Simulation summary

HSE predicts that orthorhombic SrGa2S4 (space group Fddd) has a calculated Eg^dir of 4.00 eV.
r²SCAN gives orthorhombic RbPrZnSe3 (space group Cmcm) (remark: 4f moments left out) a net magnetic moment μ of 0.00 Bohr magnetons per atom.
r²SCAN gives hexagonal Os2B3 (space group P63/mmc) a ρ(300 K) of 9.8 μΩ·cm.
GGA-PBEsol predicts that orthorhombic HfTa3Si2 (space group Fmm2) (compare: mixture) has a GGA-PBEsol bandgap Eg of 0.00 eV.
HSE gives rhombohedral Ca3Bi8MgSn4O24 (space group R3) (spin-unpolarized) an E_f of -1.64 eV/atom.
r²SCAN predicts that orthorhombic Pd3Sb (space group Pmma) has a crystal density of 11.29 g/cm^3, a formation energy with respect to competing phases of 40 meV per atom, an E_coh of 4.10 eV/atom and a DOS at the Fermi level of 0.53 per eV per atom.
r2SCAN+U gives triclinic Sr16CoSc7W8O48 (space group P1) an E_f of -3.11 eV/atom.
r²SCAN gives cubic PaIr3(110) (space group Pm-3m) a specific surface energy of 2.56 J m⁻².
r²SCAN predicts that Nb4VGe3 (space group I4/mcm) has a net magnetic moment μ of 0.00 Bohr magnetons per atom.
RPBE predicts that orthorhombic Sc3VN4(201) (space group Cmmm) (slab: large) has a H adsorption energy (RPBE) of 0.07 eV, a N adsorption energy (RPBE) of 1.27 eV and a RPBE adsorption energy of H relative to that of N of -1.202 eV.
r²SCAN predicts that KDyO2 (space group R-3m) has an E_f of -3.04 eV/atom.
the study of doping limits (r2SCAN+rVV10, against HSE06's band edges) gives chalcopyrite ZnSiAs2 an n-type dopability limit below the conduction-band minimum (CBM) of 0.39 eV and a p-type doping limit relative to the valence band maximum of -0.40 eV.
the study of a defect (r2SCAN+rVV10, along one configuration coordinate) gives Sb on Te's site in Cd2TeSe (space group P-4m2) a defect emission linewidth (FWHM) at room temperature of 0.28 eV and a Huang–Rhys parameter S of the defect center of 16.1.
r²SCAN gives MoCo23Rh24As24 (space group Pm) (remark: the magnetic order is undecided) a maximum on-site magnetic moment of 1.13 Bohr magnetons, a net magnetization of 0.24 T, a magnitude of the spin polarisation P at the Fermi energy of 43 % and an energetic preference for ferromagnetism over the lowest-lying alternative ordering of 0.0 meV per magnetic atom.
r²SCAN predicts that rhombohedral InGeTe3 (space group R-3) has a r2SCAN-calculated ε_inf of 10.72.
r²SCAN predicts that monoclinic Ta5Ni(40-1) (space group C2/m) (spin-unpolarized) has a specific surface energy of 2.78 J m⁻².